We ran r2SCAN ΔSCF on an O atom (of a hydroxyl; neighbours Ga at 2.02 Å (which has 3 O), In at 2.19 Å (5 O), In at 2.29 Å (7 O); H at 1.043 Å; 1.04 Å from the defect) at interstitial H (charge -1; as a hydroxyl; nearest metals Ga at 2.4 Å, In at 2.7 Å, In at 2.7 Å, In at 2.8 Å and In at 2.8 Å) in amorphous mixed oxide of indium, gallium and zinc in the atomic proportions 2:1:1 (remark: a learned potential made the glass; metals trap two of the electrons, and in HSE06 such forms are almost never as stable as charge +1; without the cell's charged background, about 0.2 eV higher per unit of positive charge) and found that its O 1s core-level binding energy shift relative to the O average in the defect-free film is 0.60 eV.
When adsorbed Al(acac)(CH₃)₂ on rhodium (211) (acac: acetylacetonate) is calculated with rev-vdW-DF2 (remark: some starts fell apart, so it may be short-lived), the d_min(Al–Rh), adsorbate Al to surface Rh is 2.47 Å, the d_min(C–Rh), adsorbate C to surface Rh is 2.17 Å, the d_min(H–Rh), adsorbate H to surface Rh is 1.98 Å, the d_min(O–Rh), adsorbate O to surface Rh is 2.01 Å, the r_max(Al–C), adsorbate-internal bonds is 2.30 Å and the r_max(C–C), adsorbate-internal bonds is 1.51 Å.
When hexafluorobutadiene adsorbed on a free monolayer of MoS2 (coverage 0.72 per nm², intact) is calculated with HSE06-D3//r2SCAN+rVV10 (remark: not checked against measurements), the energy of adsorption, negative when adsorption is favorable is -0.48 eV.
We ran r2SCAN+rVV10 on a substitutional Zr atom occupying the Hf site at the (011) wall between head-to-tail 90° domains in polar orthorhombic HfO₂ (Pca21) (a twin that exchanges b and c, by the operation (a,c,b), charge 0, defect at (0, 0, 0) of the non-polar parent's cell, one defect per 74 Å² of wall) and found that its shortest zirconium bond at the most stable domain-wall position is 2.04 Å, its Bader partial charge of the zirconium atom at its most favorable site at the domain wall is 2.69 e, its shortest Zr bond length in the preferred domain is 2.03 Å and its Bader charge on Zr in the energetically favored domain is 2.69 e.
When CH₃NH₂(ads) → CH₂NH₂(ads) + H(ads) on Si-terminated IrSi(011) (axes b < a < c) is calculated with RPBE//rev-vdW-DF2, the activation barrier relative to the adsorbed reactant is 1.72 eV and the apparent activation barrier, referenced to the gas-phase reactant is 0.79 eV.
When the recoil ejection of F from the surface of fluorinated m-HfO₂(-111) (18.3 F/nm²) (kick along the outward normal to the F atom, which has 2 F-Hf bonds to the surface and lies 0.78 Å below the highest atom, 1.31 nm² cell at 0 K) is calculated with r2SCAN meta-GGA (remark: not checked against measurements), the E_removal (neutral F to infinite separation, unrelaxed) is 7.25 eV.
When one Sn atom in Ru(10-10) (substitutional site, top surface layer) is calculated with rev-vdW-DF2, the perpendicular height of tin measured from the outermost atoms of the clean surface is 0.46 Å, the Sn displacement from the ideal lattice site is 0.46 Å, the closest tin–ruthenium contact distance is 2.79 Å, the atoms-in-molecules (AIM) charge of tin is 0.34 e and the maximum host-atom displacement is 0.10 Å.
When the reaction Ru(tmm)(CO)3 → Ru(tmm)(CO)2* + CO (Ru(tmm)(CO)3 = tricarbonyl(trimethylenemethane)ruthenium) at a full inhibitor layer of trimethoxy(propyl)silane (bound by Si(nPr)(OMe)3 + H* → SiC5H13O2* + CH4O; 2.8 per nm²) on a-SiO₂ (4.1 OH/nm²) (1.45 nm² cell) is calculated with ωB97M-V//r2SCAN+rVV10 (remark: not checked against measurements; a structure isn't fully relaxed; from a constrained structure, not a true saddle; one patch of a glass that a learned potential made; the slab has a lower form), the transition-state energy relative to the separated reactants is 5.87 eV, the activation barrier from the adsorbed state is 6.38 eV and the transition-state energy difference between the inhibited and uninhibited surfaces (inhibited − uninhibited, each at its best site) is 5.03 eV.
When rutile-type TiO₂ ((101) film strained 50% of the way to the lattice of IrO2, space group P21/c) is calculated with r2SCAN+rVV10 (remark: not checked against measurements), the average Ti bond length is 1.952 Å, the shortest Ti–X bond (X = any bonded atom) is 1.944 Å, the effective coordination number of Ti is 6, the maximum atomic displacement of Ti relative to its ideal position is 0.00 Å and the maximum atomic displacement of O relative to its ideal position is 0.03 Å.
We ran binary-encounter-Bethe (BEB) theory on Hartree-Fock orbitals with an ωB97M-V threshold on gaseous TiF4(PH3) (name: tetrafluoro(phosphine)titanium) (remark: not checked against measurements; Hartree-Fock's electronic state may differ from DFT's) and found that its maximum total EI cross section is 10.2 Å² and its electron energy at the peak of the ionisation cross section is 102 eV.
When a surface Ir atom (bonded to H and 9 Ir, and to Si of the adsorbate; 1.1 Å below the adsorbate-free surface's top heavy atom; one of 2 alike) beside reacted SiH3(NiPr2) (split into C6H14NSi (on Ir and O), 2 × H (on Ir) and OH (with O from the slab, with no bond to the surface)) on Ir(111), with a quarter layer of O in fcc hollows (2×2) (coverage 0.98 per nm²) is calculated with r2SCAN ΔSCF on r2SCAN+rVV10 geometries (remark: its lab check passed, but had no case like this; other products may be lower), the Ir 4f7/2 core-level binding energy relative to EF (calibrated against one experimental peak) is 60.65 eV, the ΔBE(Ir 4f7/2) vs. the substrate peak is -0.16 eV, the Ir 4f7/2 CLS in the initial-state approximation, relative to the substrate peak is -0.45 eV and the final-state term of ΔEB(Ir 4f7/2) relative to the substrate peak is 0.29 eV.
We ran HSE06 hybrid DFT on a C interstitial defect (Cᵢ) in zincblende GeSi (an ordered alloy, charge -1, spin 1/2, about Cs symmetry, nucleus: Si with 1 C at 1.78 Å and 3 Ge at 2.37 to 2.51 Å, 2.79 Å from the atom with the most spin) (remark: the isotropic part lacks core polarization) and found that its smallest-magnitude principal value of the ²⁹Si hyperfine tensor is -46.0 MHz, its ²⁹Si hyperfine parameter A2 (principal values ordered by magnitude) is -47.2 MHz and its silicon-29 hyperfine interaction along the principal axis of strongest coupling is -49.1 MHz.
We ran r2SCAN with HSE06 band edges on a Cu interstitial defect (Cuᵢ) in AsGa (remark: a lower state may be missing) and found that its highest stable charge state is 1 e and its lowest stable defect charge state is 0.00 e.
We ran RPBE on a 5-atom molybdenum nucleus on the clean TiC(100) surface (unreacted with the surface) (remark: the same calculation in r2SCAN+rVV10 missed its lab check) and found that its energy of the heaped or upright form less the flat-lying form is -0.38 eV.
We ran GGA-PBEsol on the band of the Si-Cl stretch of Cl bonded to Si (one mode per cell) at the reacting site before the step SiH2Cl* → SiH* + HCl(g) (at two bonded surface atoms (Ge-SiH2Cl and Ge-H)) on otherwise H-terminated Si(110) (1.3 nm² cell) (remark: not checked against measurements; rough, from few k-points) and found that its infrared intensity per cell, sum of the two in-plane polarizations is 32 km/mol.
We ran GGA-PBEsol on Ca2MgPd2 (Immm) (r2SCAN structure, axes a < b < c) and found that its average Fermi velocity is 7.26 ×10⁵ m/s.
When B on Si's site next to a vacancy of N in Si2N2O (Cmc21) (charge 0, C1 symmetry, local vibrational mode: the 2nd highest of 2, mostly of atoms other than the defect's B, in a phonon gap) is calculated with r2SCAN meta-GGA (remark: its lab check passed, but had no case like this; may lie within the host's longitudinal optical band), the harmonic vibrational frequency shift on substituting ¹⁰B for the defect's ¹¹B is 3.3 cm-1.
When the gas-phase ion-pair formation e⁻ + TiPhCl3 → TiPhCl2⁺ (rearranged) + Cl⁻ + e⁻ is calculated with ωB97M-V//ωB97X-D3(BJ) (remark: not checked against measurements), the thermochemical reaction threshold ΔE(0 K) is 8.09 eV.
We ran LC-ωPBE-D3(BJ)/SMD//B3LYP-D4 with no outer waters on the conversion of aqueous [Cd(NH₂OH)(H₂O)₅]²⁺ to [Cd(NH₂OH)₂(H₂O)₅]²⁺ by uptake of one NH₂OH (ligand, in any protonation state: hydroxylamine) (remark: the same calculation in ωB97M-V/SMD missed its lab check; the method's mean absolute error on like measurements is 8.8 log units) and found that its log10 K_assoc at T = 25 °C is -0.6.
We ran rev-vdW-DF2 on Al(CH3)2Cl adsorbed on Al-terminated θ-CuAl2(001) precovered with 2.2 acac per nm² (1.83 nm² cell, acac: acetylacetonate) (remark: this method missed its lab check on clean surfaces; the surface itself rearranges; the layer has a lower arrangement that the search missed) and found that its Ead (negative = bound) is -1.51 eV.
We ran RPBE on an O3≡Si• dangling bond near the SiO₂/Si₀.₇₅Ge₀.₂₅(001) interface, with the Si₀.₇₅Ge₀.₂₅ pseudomorphically strained to Si (3.6 Å into the amorphous SiO2 from interface 2, total charge 0, reaction: Si-F + H2O → Si-OH + HF) (remark: one path at one site in one model; not checked against measurements) and found that its initial-state energy EIS referenced to the isolated neutral passivated dangling bond and H₂O(g) is 0.34 eV and its transition state (TS) energy with the non-interacting neutral passivated defect and H₂O gas molecule as the reference is 1.59 eV.
We ran rev-vdW-DF2 on SiFN(CH₃)₂* dissociation into N(CH₃)₂* and SiF* on the Ni/Si-terminated NiSi(111) surface and found that its nitrogen-silicon distance in the activated complex (bond being broken) is 2.52 Å, its magnitude of the imaginary frequency at the transition state in the rigid-slab approximation is 127 cm-1, its net adsorbate charge at the transition state from Bader analysis is -0.56 e and its zero-point vibrational energy correction to the forward reaction barrier is -0.04 eV.
When the bond scission of adsorbed CH₂NH₂ that gives CH₂* and NH₂* on the Si-terminated (10-12) surface of TaSi₂ is calculated with harmonic transition-state theory on rev-vdW-DF2 (remark: this method missed its lab check on barriers), the log10 k_fwd (s⁻¹) at 200 °C is 1.0, the log10 k_fwd (s⁻¹) at 300 °C is 3.2 and the log10 k_fwd (s⁻¹) at 400 °C is 4.8.
We ran LDA on r2SCAN+rVV10 geometries on H in place of O at the 180° domain wall on (010) in polar orthorhombic (Pca21) HfO2 (with the tetragonal pattern kept and the polar layers in register, charge +1, defect at (0.25, 0.25, 0.25) of the non-polar parent's cell, 4-fold O site, one defect per 53 Å² of wall, wall moving with oxygen staying in its cation tetrahedron) (remark: not checked against measurements) and found that its energy barrier for moving the defect-free domain wall over the same wall area is 0.191 eV.
We ran optB88-vdW//r2SCAN+rVV10 on MoOCl4 adsorbed on a full inhibitor layer of ethanol (bound by EtOH → C2H5O* + ½ H2; 5.9 per nm²), less one molecule per cell, on clean Mo(110) surface (1.54 nm² cell) (remark: not checked against measurements; the adsorbed precursor is ionized, so this holds only at about one per cell; the reference layer relaxed to a lower form) and found that its ΔE_ads for the molecularly adsorbed state (negative = stable) is -2.72 eV.
We ran PBEsol on HSE06 geometries on Ge on N's site in wurtzite AlN (P63mc) (charge +2, spin 3/2, about C3v symmetry, nucleus: N with 4 Al at 1.84 to 1.91 Å, 3.17 Å from the atom with the most spin, mean of 6 alike) and found that its ¹⁴N Fermi contact hyperfine constant is 2.87 MHz, its ¹⁴N anisotropic hyperfine constant b (A∥ = a + 2b) is 1.28 MHz, its ¹⁴N nuclear quadrupole coupling constant is 0.24 MHz and its net spin within the atom's Voronoi cell is 0.072 electrons.
We ran ωB97M-V//ωB97X-D3(BJ) on the gas-phase dissociation Rh(MeCp)(CO) → Rh(MeCp) + CO (remark: not checked against measurements; far from the other functionals; a ground state's spin is unsure) and found that its bond dissociation energy D_0 is 1.79 eV.
We ran HISS on a W interstitial defect (Wᵢ) in GaN (net spin 1 μB at charge +3 and 2 μB at charge +2, in a metastable form at charge +3) and found that its mass-weighted atomic displacement between the relaxed +3 and +2 charge states is 1.90 amu^½ Å and its maximum atomic displacement between charge states +3 and +2 is 0.10 Å.
We ran r2SCAN meta-GGA on an O atom (bonded to 4 In at 2.15 to 2.63 Å) in amorphous mixed oxide of indium, gallium and zinc in the atomic proportions 10:1:1 (defect-free, quenched sample 2) (remark: such values missed their lab check; a learned potential made the glass) and found that its nuclear quadrupole coupling constant C_Q of ¹⁷O is 0.78 MHz and its quadrupolar asymmetry parameter ηQ is 0.28.
We ran r2SCAN+rVV10 on the reaction P-O + H2O → P-OH + H-O of one molecule with one P-O bond in BPSG oxide with atomic ratios B/Si = 3/14 and P/Si = 2/14 (simulation cell Si₂₈B₆P₄O₇₅) (at one 1.57 Å bond picked as typical, with the attacked P bonded to 4 O, and the leaving O to 1 P and 1 Si at an angle of 127° to the bond, with the molecule beside it, before it reacts) (remark: the glass is a bond-switching model; other bonds change too) and found that its distance between the attacked P and the leaving O is 1.56 Å, its interatomic distance from the attacked P center to the O of the reacting molecule is 3.17 Å, its O(molecule)–H(transferred) distance is 1.03 Å and its distance between the leaving-group oxygen and the transferring hydrogen is 3.76 Å.
We ran a collision-limit estimate on PBE0-D3(BJ) on the gas-phase reaction Zr(SiMe3)4 → Zr(SiMe3)3 + SiMe3 (remark: not checked against measurements) and found that its upper bound on log10(k∞/s⁻¹) at 200 °C is -6.0, its upper bound on log10(k∞/s⁻¹) at 300 °C is -1.4 and its upper bound on log10(k∞/s⁻¹) at 400 °C is 1.8.
When Mo(CO)6 adsorbed on Ge(100)-(2×1), with one H on each dimer atom (coverage 0.78 per nm², intact) is calculated with rev-vdW-DF2//r2SCAN+rVV10 (remark: not checked against measurements), the energy of adsorption, negative when adsorption is favorable is -0.36 eV.